Computed values

AgAl4Cu3Ti4 (Amm2), neutral titanium vacancy (next to 2 Ag, 7 Al, 3 Cu and 4 Ti), 36-atom simulation cell, with respect to the elemental phases
functional: MACE-MPA-0 (machine-learned potential)
formation energy: 2.14 eV

ScCoNiGa (F-43m), neutral Sc-on-Co antisite, 32-atom cell, from the pure elements
functional: r²SCAN
formation energy: 0.91 eV

F6HfLi2 (P-31m), neutral nitrogen in an interstitial position, 27-atom simulation cell, with respect to the elemental phases
functional: HSE06
formation energy: 6.46 eV

BiInMg (F-43m), neutral bismuth-on-indium antisite defect, 24-atom simulation cell, with respect to the elemental phases
functional: GGA-PBEsol
remark: doubtful
formation energy: 0.46 eV

TiMo3Se2Te6 (P3m1), neutral Se vacancy (next to 3 Ti), 36-atom cell, from the pure elements
functional: rVV10
remark: doubtful: a reported test of magnetic order or of stability may not show what is said of it
formation energy: 1.09 eV

AlIn3N2P2 (Amm2), neutral aluminum vacancy, 32-atom simulation cell, with respect to the elemental phases
functional: r2SCAN+D3(BJ)
formation energy: 3.86 eV

HfSe2Te2Zr (Pm), neutral selenium-on-tellurium antisite defect (site 1 of 4), 24-atom simulation cell, with respect to the elemental phases
functional: vdW-DF-cx
remark: doubtful: it includes the strain energy of another functional's geometry
formation energy: -0.73 eV

B4Mn2Mo (Immm), neutral boron vacancy (3-fold site), 35-atom simulation cell, with respect to the elemental phases
functional: PET-OMat-S (machine-learned potential)
formation energy: 0.59 eV

Se2Te4Zr3 (P-3m1), neutral zirconium vacancy (next to 6 Te), 36-atom simulation cell, with respect to the elemental phases
functional: LDA
remark: doubtful: it includes the strain energy of another functional's geometry
formation energy: 5.05 eV

Se8V3W, neutral vanadium vacancy (site 3 of 3) in a sheet, 36-atom simulation cell, with respect to the elemental phases
functional: GGA-PBEsol
formation energy: 4.59 eV

GeSn4Te5 (C2/m), neutral lithium in an interstitial position, 30-atom simulation cell, with respect to the elemental phases
functional: mBEEF
remark: doubtful: it includes the strain energy of another functional's geometry
formation energy: -0.48 eV

Bi2Sb4S2Te7 (P3m1), neutral Te vacancy (site 3 of 7), 45-atom cell, from the pure elements
functional: r2SCAN+D4
remark: doubtful: it includes the strain energy of another functional's geometry
formation energy: 1.45 eV

Se3TeW2 (P3m1), neutral tungsten vacancy (site 3 of 4), 36-atom simulation cell, with respect to the elemental phases
functional: r2SCAN+rVV10
formation energy: 3.50 eV

Mo2Ta (P4/mmm), neutral molybdenum vacancy (next to 8 Mo), 24-atom host supercell, Ta-rich regime
functional: r²SCAN
formation energy: 4.27 eV

La3PtRh2Sn3 (P31m), neutral platinum-on-rhodium antisite defect, 27-atom simulation cell, with respect to the elemental phases
functional: GGA-PBEsol
formation energy: -0.74 eV

S5Se2TeZn8 (P3m1), neutral tellurium-on-zinc antisite defect (site 5 of 8), 48-atom simulation cell, with respect to the elemental phases
functional: GGA-PBEsol
formation energy: 3.48 eV

AgAu2Mg2 (P4/mbm), neutral gold vacancy, 30-atom simulation cell, with respect to the elemental phases
functional: GGA-PBEsol
formation energy: 0.82 eV

SSe7Zn8 (R3m), neutral zinc vacancy (site 8 of 8), 48-atom simulation cell, with respect to the elemental phases
functional: r²SCAN
formation energy: 3.87 eV

Mo2S5Se3Ta2 (P3m1), neutral sulfur-on-selenium antisite defect (site 2 of 3), 48-atom simulation cell, with respect to the elemental phases
functional: r2SCAN+D3(BJ)
formation energy: -0.44 eV

Ge7Y4 (P2_1), neutral germanium vacancy (site 4 of 4), 44-atom host supercell, Y-rich regime
functional: GGA-PBEsol
remark: doubtful: a reported test of magnetic order or of stability may not show what is said of it
formation energy: -0.96 eV

C2Ge4Si5Sn (P1), neutral silicon vacancy (site 3 of 5), 24-atom simulation cell, with respect to the elemental phases
functional: LDA
remark: doubtful: it includes the strain energy of another functional's geometry
formation energy: 1.90 eV

ZrNbTi6Si8 (P2/m), neutral Ti vacancy (site 3 of 4), 32-atom cell, from the pure elements
functional: PET-OMat-S (machine-learned potential)
formation energy: 1.93 eV

CaIn9Sc2 (P4/mmm), neutral hydrogen in an interstitial position, 24-atom simulation cell, with respect to the elemental phases
functional: r²SCAN
formation energy: 0.50 eV

HgMgSe3Zn (P3m1), neutral mercury-on-selenium antisite defect (next to 1 Mg and 3 Zn), 24-atom simulation cell, with respect to the elemental phases
functional: GGA-PBEsol
formation energy: 2.94 eV

Al4PtRu3 (R-3m), neutral aluminum-on-ruthenium antisite defect (14-fold site), 32-atom simulation cell, with respect to the elemental phases
functional: HSE06
remark: doubtful: it includes the strain energy of another functional's geometry
formation energy: 1.08 eV

Y3Pd2Zn (P-3m1), neutral Y vacancy (next to 4 Pd and 4 Zn), 36-atom cell, from the pure elements
functional: LDA
remark: doubtful: it includes the strain energy of another functional's geometry
formation energy: 2.12 eV

MgSc6HfO12 (C2), neutral Hf-on-Sc antisite (site 2 of 4), 40-atom cell, from the pure elements
functional: SevenNet-l3i5 (machine-learned potential)
formation energy: -0.13 eV

Cr5S8 (C2/m), neutral nitrogen in an interstitial position, 26-atom host supercell, Cr-rich regime
functional: r²SCAN
remark: not the ground state; doubtful: it includes the strain energy of another functional's geometry
formation energy: 2.07 eV

Ag3Cu2La2 (C2/m), neutral nitrogen in an interstitial position, 28-atom simulation cell, with respect to the elemental phases
functional: PET-OMAD-S (machine-learned potential)
formation energy: -1.23 eV

Cd7MgTe8 (Fmm2), neutral tellurium vacancy (site 4 of 4), 32-atom simulation cell, with respect to the elemental phases
functional: LDA
remark: doubtful: it includes the strain energy of another functional's geometry
formation energy: 3.26 eV

S5Se3VW3 (P3m1), neutral selenium vacancy (site 3 of 3), 36-atom simulation cell, with respect to the elemental phases
functional: r2SCAN+D3(BJ)
formation energy: 2.80 eV

Cd2STe (Pmn2_1), neutral cadmium vacancy (next to 3 S and 1 Te), 32-atom simulation cell, with respect to the elemental phases
functional: optB88-vdW
remark: doubtful: it includes the strain energy of another functional's geometry
formation energy: 2.75 eV